Calculated properties

Crystal & Symmetry & Case & Method & Remark & Result \\
\hline
Ba2TiSnO6 & Fm-3m & - & PBEsol & - & min. optical phonon freq. at Γ (imag. as negative) 122.9 cm^-1 \\
NbVN2 & P3m1 & - & PBE & - & min. optical phonon freq. at Γ (imag. as negative) 120.3 cm^-1 \\
Lu1 O7 Si2 Y1 & C2 & - & PBEsol & - & min. optical phonon freq. at Γ (imag. as negative) 100.3 cm^-1 \\
Ag1 Ga1 Li1 Pt1 & F-43m & - & PBE & - & min. optical phonon freq. at Γ (imag. as negative) 124.1 cm^-1 \\
Ge6 Si5 Sn1 & C2 & biaxially strained by +2% in the (010) plane & r²SCAN & - & min. optical phonon freq. at Γ (imag. as negative) 83.88 cm^-1 \\
K1 O3 Ta1 & Pm-3m & - & PBEsol & doubtful & min. optical phonon freq. at Γ (imag. as negative) 80.88 cm^-1 \\
Ga1 In1 S1 Te1 & Pm & - & MACE-MPA-0 (machine-learned potential) & - & min. optical phonon freq. at Γ (imag. as negative) 41.64 cm^-1 \\
In1 O2 Ta1 & P-6m2 & - & SevenNet-0 (machine-learned potential) & - & min. optical phonon freq. at Γ (imag. as negative) 22.11 cm^-1 \\
Ge1 S2 Sn1 & Pm & - & LDA & - & min. optical phonon freq. at Γ (imag. as negative) 38.15 cm^-1 \\
As2 Mn1 V1 & P-3m1 & - & PET-OMat-S (machine-learned potential) & - & min. optical phonon freq. at Γ (imag. as negative) 180.3 cm^-1 \\
Cd1 Hg1 S4 Sn1 & I-4 & - & PBE & - & min. optical phonon freq. at Γ (imag. as negative) 47.55 cm^-1 \\
Mo1 Si1 Sn1 & P3$_2$12 & biaxially strained by -2% in the (0001) plane & PBEsol & - & min. optical phonon freq. at Γ (imag. as negative) 105.4 cm^-1 \\
Ga3 In1 P1 Sb3 & R3m & - & PET-OMAD-S (machine-learned potential) & - & min. optical phonon freq. at Γ (imag. as negative) 45.59 cm^-1 \\
S1 Te1 V1 & P-3m1 & - & LDA & doubtful & min. optical phonon freq. at Γ (imag. as negative) 25.91 cm^-1 \\
Bi1 Cu1 O1 Se1 & P4/nmm & at 16 GPa & LDA & - & min. optical phonon freq. at Γ (imag. as negative) 70.24 cm^-1 \\
Al1 Ga1 In1 P3 & Cm & - & PET-MAD-S 1.6 (machine-learned potential) & - & min. optical phonon freq. at Γ (imag. as negative) 82.55 cm^-1 \\
Ge2Sc2Te5 & Cm & - & SevenNet-0 (machine-learned potential) & - & min. optical phonon freq. at Γ (imag. as negative) 31.62 cm^-1 \\
As2 Ge2 Te5 & P-3m1 & biaxially strained by +2.4% in the (0001) plane, cell otherwise fixed & LDA & - & min. optical phonon freq. at Γ (imag. as negative) -73.43 cm^-1 \\
C & Fd-3m & +2.4% biaxial strain in the (001) plane & PET-MAD-S 1.6 (machine-learned potential) & - & min. optical phonon freq. at Γ (imag. as negative) 1211 cm^-1 \\
Sn2ZrTiO6 & Amm2 & - & PBE & - & min. optical phonon freq. at Γ (imag. as negative) -74.76 cm^-1; direction-averaged optical dielectric constant 6.107; zero-frequency electronic refractive index (directional average) 2.471 \\
Ir1 Pd1 Si2 & Pmn2$_1$ & - & MACE-MPA-0 (machine-learned potential) & - & min. optical phonon freq. at Γ (imag. as negative) 72.47 cm^-1 \\
Ga1 Lu1 O3 & P6$_3$/mmc & biaxially strained by +1% in the (0001) plane & PET-OMAD-S (machine-learned potential) & - & min. optical phonon freq. at Γ (imag. as negative) 69.74 cm^-1 \\
ZnSiBi2 & P4/mmm & - & MACE-MPA-0 (machine-learned potential) & - & min. optical phonon freq. at Γ (imag. as negative) 27.84 cm^-1 \\
2H-CuGaO$_2$ & - & - & PET-OMAD-S (machine-learned potential) & - & min. optical phonon freq. at Γ (imag. as negative) 45.05 cm^-1 \\
antifluorite Li$_2$Se & Fm-3m & - & PBE+D3 & - & min. optical phonon freq. at Γ (imag. as negative) 299.2 cm^-1 \\
CrOI & - & sheet & r²SCAN & not the ground state & min. optical phonon freq. at Γ (imag. as negative) 41.26 cm^-1 \\
trigonal Te & - & biaxially strained by +1.6% in the (0001) plane & PET-MAD-S 1.6+D3(BJ) (machine-learned potential) & - & min. optical phonon freq. at Γ (imag. as negative) 87.12 cm^-1 \\
KCuH2O2 & Amm2 & - & SevenNet-l3i5 (machine-learned potential) & - & min. optical phonon freq. at Γ (imag. as negative) -503.2 cm^-1 \\
Cd1 Hg1 Te3 Zn1 & P3m1 & - & r²SCAN & - & min. optical phonon freq. at Γ (imag. as negative) 22.30 cm^-1 \\
Ga2PSb & P-4m2 & +1.5% biaxial strain in the (001) plane & LDA & - & min. optical phonon freq. at Γ (imag. as negative) 70.30 cm^-1 \\
Ge3 O8 Si1 & P2 & - & PBE & - & min. optical phonon freq. at Γ (imag. as negative) 187.6 cm^-1; direction-averaged optical dielectric constant 4.345; zero-frequency electronic refractive index (directional average) 2.084 \\
I1 Mg1 P1 Zn1 & - & two-dimensional (2D) nanosheet, uniaxial ΔL/L$_0$ = +3% along the in-plane direction orthogonal to a shortest lattice vector & LDA & - & min. optical phonon freq. at Γ (imag. as negative) 26.58 cm^-1 \\